Computed values

SiOCH, modeled as methylated amorphous SiO2 with 2.8 Si-CH3 and 1.4 OH per nm², reaction benzotriazole → C6H4N3* + H* (by N-H scission, opening one of the surface's Si-O bonds), 1.45 nm² supercell; optB88-vdW//r2SCAN+rVV10 (remark: r2SCAN+rVV10 missed its lab check on barriers; one patch of a glass that a learned potential made; the slab may have a lower form); activation barrier (from the adsorbed state) 1.86 eV; transition-state energy (relative to the separated reactants) 0.81 eV
short-circuited ZrB2/wz-Al0.75Sc0.25N/ZrB2 heterostructure (Zr-terminated electrodes, all layers (0001)-oriented), thickness 8 cation layers, zigzag-chain ordering of the minority cation, ZrB2 in the AlB2 structure strained to the film's in-plane lattice, single domain, abrupt interfaces; r2SCAN+rVV10 (remark: not checked against measurements); out-of-plane strain in the film's middle (relative to the bulk at the same in-plane lattice) 0.8 %; mean out-of-plane polar cation-anion offset in the bulk 0.55 Å
bare W(110) versus amorphous Si3N4 with 4.3 NH2 and 4.3 NH per nm², initial uptake of Hf(NO3)4 with no inhibitor, precursor pressure of 10 Pa; transition-state theory on rev-vdW-DF2//r2SCAN+rVV10 (no better than guessing on published processes) (remark: this method missed its lab check on sticking probabilities; first steps on ideal surfaces, not a film's selectivity; one patch of a glass that a learned potential made; the limits are for a further step that takes 1 s or no time; the slab has a lower form; this approach missed its lab check on selectivity; uptake on Si3N4 may be too high; uptake on W(110) may be too high); lower limit of log10 of the uptake rate on W(110) over that on Si3N4 (150 °C) 0.0; upper limit of log10 of the uptake rate on W(110) over that on Si3N4 (150 °C) 1.6
two-atom system of uncharged Ru and Sn in free space, lowest state identified, atoms colliding head-on, vs. initial relative kinetic energy; scalar-relativistic LDA (remark: not checked against measurements); distance of closest approach (at 1000 eV) 0.704 Å; distance of closest approach (at 3000 eV) 0.507 Å
F-43m SiGe containing 2.2×10²⁰ cm⁻³ of Ga_Ge defects (0.926% of Ge sites), ordered alloy, periodically repeated neutral dopants, lattice constants fixed at the undoped r2SCAN values, no SOC; r2SCAN (remark: the same calculation in HSE06 missed its lab check); calculated change in the band gap (undoped host with as many holes in jellium) 0.005 eV; optical effective mass (undoped host with as many holes in jellium) 0.288 m_e; unscreened plasma energy (undoped host with as many holes in jellium) 1.02 eV
Cu2PTi (I41/amd), geometry optimized at the r²SCAN level; LAK; ballistic conductance per area (across the (001) plane) 0.347 ×10¹⁵ S/m²; ballistic conductance per area (across the (100) plane) 0.458 ×10¹⁵ S/m²; ballistic conductance per area (across the (110) plane) 0.489 ×10¹⁵ S/m²; ballistic conductance per area (across the (101) plane) 0.457 ×10¹⁵ S/m²; ballistic conductance per area (across the (111) plane) 0.488 ×10¹⁵ S/m²
an adlayer of OH on Mo/Si-terminated tetragonal MoSi2(110), 1.25 nm² cell; rev-vdW-DF2 (remark: at best metastable in rev-vdW-DF2; lies above a mixture of thinner and denser layers in rev-vdW-DF2); work function (12.0 per nm²) 4.92 eV; mean Bader charge per adsorbate (12.0 per nm²) -0.71 e
amorphous In-Ga-Zn-O (In:Ga:Zn = 2:1:1), O atom (bonded to 4 In; 3.02 Å from the defect) at interstitial H (charge -1; as H on metal; nearest metals In at 1.8 Å, Ga at 2.4 Å, In at 2.6 Å, In at 3.2 Å and Zn at 3.4 Å); r2SCAN (remark: not checked against measurements; a learned potential made the glass; usually not the lowest form at this charge; includes a lasting rearrangement of the glass; without the cell's charged background, about 0.2 eV higher per unit of positive charge; with the core hole its sign may differ); initial-state O 1s binding-energy shift (relative to its element's mean in the defect-free film) 0.14 eV; initial-state O 1s binding-energy shift (relative to the same atom without the defect) -0.10 eV